We ran r²SCAN on tetragonal B2 Co1 Ni1 Ta1 (No. 119) and found that its E_compound − E_competing phases is 12 meV per atom and its D(EF) is 0.38 per eV per atom.
We ran r2SCAN+rVV10 on cubic Ge1 Pd1 Se1 (No. 198) and found that its formation energy is -0.42 eV atom⁻¹.
We ran r²SCAN on monoclinic Ba1 S8 (No. 13) and found that its average volume per atom is 28.0 Å³ per atom.
When monoclinic Hf1 O8 Sr1 V2 (No. 15) is calculated with r2SCAN+U, the a-axis lattice thermal conductivity κ_lat at 300 K (r2SCAN+U, phonon BTE) is 1.17 W/m·K, the lattice contribution to the thermal conductivity along b at 300 K (Peierls–Boltzmann equation, r2SCAN with a Hubbard U correction) is 1.54 W/m·K, the κL along c at 300 K (r2SCAN+U, phonon BTE) is 1.00 W/m·K, the largest principal value of the r2SCAN+U BTE lattice thermal conductivity tensor at 300 K is 1.54 W/m·K, the MFP above which phonons contribute half of κL at 300 K from the Boltzmann transport equation with r²SCAN+U is 4.6 nm and the average κL at 300 K without isotope scattering (r2SCAN+U, phonon BTE) is 1.24 W/m·K.
When liberite (Li2BeSiO4) (temperature: 300) is calculated with Boltzmann equation in r2SCAN, the average κL (r2SCAN, 300 K) is 27.1 W/m·K, the smallest principal value of the lattice thermal conductivity tensor at 300 K from the Boltzmann transport equation with r²SCAN is 25.16 W/m·K, the ratio of largest to smallest principal lattice thermal conductivity at 300 K from the phonon Boltzmann equation at the r²SCAN level is 1.14, the average phonon linewidth-to-frequency ratio at 300 K from the Boltzmann transport equation with r2SCAN is 0.67 % and the ratio of coherence conductivity κc to total lattice thermal conductivity κL at 300 K (BTE with the r2SCAN functional) is 1.55 %.
When HfMo2O8 (P-31c) is calculated with a photodiode's simulation (drift-diffusion, with HSE06's gap and AMSET on r2SCAN's bands), the photodiode 3 dB bandwidth is 4.70 GHz, the efficiency-bandwidth product is 4.70 GHz, the saturation current density J_sat is 604.4 A/cm² and the quantum efficiency η at λ = 213 nm is 100 %.
When Nb9Bi (P4/mmm) (spin-orbit: if heavy) is calculated with derived from Eliashberg theory (on r2SCAN's linear response, with PBEsol's spin-orbit correction), the defect-free depairing current density jdp is 87 MA/cm².
When tetragonal Ca2 La1 Te8 Y5 (No. 123) is calculated with r2SCAN+rVV10, the average volume per atom is 30.1 Å³ per atom.
We ran r²SCAN on a (10-12)-oriented surface of hexagonal Ir1 Sn1 (No. 189) and found that its workfunction is 4.71 eV.
When MgHfF6 (Fm-3m) is calculated with r²SCAN, the electronic dielectric permittivity εel (r2SCAN meta-GGA) is 1.93.
We ran r²SCAN on a (121)-oriented surface of tetragonal Ga4 Te9 Tl2 (No. 83) and found that its surface formation energy is 0.23 J/m².
When monoclinic Cu3 P7 Sn1 (No. 11) is calculated with r²SCAN, the theoretical direct gap Eg^dir is 0.76 eV.